Calculated properties

Compound & Space group & Case & Method & Result \\
\hline
rhombohedral ordered Mg0.2Cd0.4Zn0.4S & R3m & P on the S site (P_S) (site 2 of 5), substitution level 1/20 & r²SCAN & net spin moment of the cell 0.932 μB; largest spin moment on one atom 0.301 μB \\
rutile GeO2 & P42/mnm & (101) surface, 7.3 Å film & DFT-LDA & ionization potential 7.39 eV \\